First-principles data

When Sc4Zr2TiO12 (R-3, No. 148) is calculated with rigid-ion Morse (force field), the compression modulus is 221 GPa.
We ran PBE+D3(BJ) on HfZrS3Te (P3m1, No. 156) and found that its density of states within about 0.4 eV of the Fermi energy is 0.204 states/eV per atom.
We ran r²SCAN+rVV10 on Sr3In (Fm-3m) (remark: doubtful: it includes the strain energy of another functional's geometry) and found that its formation energy from the elements is -0.20 eV per atom.
When S substituting for Se (6-fold site) in Sb4Se3Te3 (P-1) (1 in 9) is calculated with PBE+D3(BJ), the cell parameter a is 4.143 angstrom, the unit-cell parameter b is 7.170 angstrom, the unit cell dimension c is 9.976 angstrom, the avg. dopant–NN distance (6 neighbors) is 2.950 angstrom and the volume change per atom is -0.681 %.
We ran DFT-PBE on Y6TaNbO14 (C2/m, No. 12) and found that its mean atomic volume is 13.4 Å³/atom.
We ran DFT (r2SCAN) on the neutral Li interstitial in Ga5AlAs6 (Pm, No. 6) (simulation box of 24 atoms) and found that its largest atomic shift in the host crystal is 0.076 angstrom.
We ran DFT (r2SCAN) on FeCoPtNi (Pmmm, No. 47) and found that its density of states within about 0.4 eV of the Fermi energy is 0.495 states/eV per atom, its spin polarization around the Fermi energy is -47.87 % and its maximum spin magnetic moment on a single atom is 3.172 Bohr magnetons.
When LaCuGe (P63/mmc) is calculated with PET-OMat-S (machine-learned potential), the formation energy from the elements is -0.67 eV per atom.
We ran PBE+D3(BJ) on a sheet of Hf2TiS6 (C2/m) (2 layers) and found that its average nearest-neighbor distance ⟨d_NN⟩ is 2.473 angstrom, its thickness d from the bottommost to the topmost atom is 8.694 angstrom and its avg. interlayer spacing is 5.715 angstrom.
We ran DFT-PBEsol on a neutral In-on-Ga antisite in InGaN2 (P3m1, No. 156) (simulation box of 36 atoms) and found that its average outward displacement of the defect's nearest neighbors is 0.157 angstrom and its largest atomic shift in the host crystal is 0.159 angstrom.
We ran DFT-PBEsol on a (110)-cut slab of MgCd (with a thickness of about 8 Å) and found that its E_vac − E_F is 3.91 eV.
When a polar orthorhombic ZrO2(100) slab (5.3 Å thick) is calculated with DFT-PBE, the average nearest-neighbor distance ⟨d_NN⟩ is 2.019 angstrom, the film thickness (nucleus to nucleus) is 4.549 angstrom and the shortest interatomic distance d_min is 2.014 angstrom.